We ran r2SCAN meta-GGA on a Zr–H defect pair (Zr_Hf–H_i) in ferroelectric orthorhombic HfO2 (charge +1, C1 symmetry, atom: the defect's H, with 1 O, 1 Zr and 1 Hf as neighbours) and found that its largest eigenvalue of the on-site force-constant matrix (all other atoms held fixed) is 44.5 eV/Å², its on-site force constant along the intermediate principal axis (all other atoms fixed) is 3.30 eV/Å², its smallest eigenvalue of the on-site force-constant matrix with all other atoms held fixed is 2.28 eV/Å² and its harmonic ZPE(H) − ZPE(D) is 92 meV.